Calculated properties

crystal	space group	case	functional	remark	result
BiCdCu	F-43m	-	LDA	-	density of states within about 0.4 eV of the Fermi level 0.343 states/eV per atom
TiHf5C6	P4/mmm	neutral V_C defect (site 3 of 4), 48-atom cell	GGA-PBEsol	-	density of states within about 0.4 eV of the Fermi level 0.196 states/eV per atom
SnZnY2	P-1	-	LDA	-	density of states within about 0.4 eV of the Fermi level 0.942 states/eV per atom
Mo2Nb2CN3	P2/m	O_N defect (site 2 of 3), 1 in 12	HSE	-	density of states within about 0.4 eV of the Fermi level 0.222 states/eV per atom
Zn3Zr3N	Fd-3m	-	vdW-DF-cx	-	density of states within about 0.4 eV of the Fermi level 0.655 states/eV per atom
B2 AlIr	-	-	LDA	doubtful	density of states within about 0.4 eV of the Fermi level 0.334 states/eV per atom
ordered TiFe2Al0.5Ga0.5	Pmma	Hf_Ti defect (14-fold site), 25% Hf	optB86b-vdW	doubtful	density of states within about 0.4 eV of the Fermi level 0.913 states/eV per atom; spin polarisation near the Fermi level -42.02 %; net spin moment of the cell 7.387 μB; largest spin moment on one atom 1.322 μB
Sn3Mg4Ba2Sb	P-4m2	neutral Ba_i defect, 30-atom cell	r²SCAN	-	density of states within about 0.4 eV of the Fermi level 0.174 states/eV per atom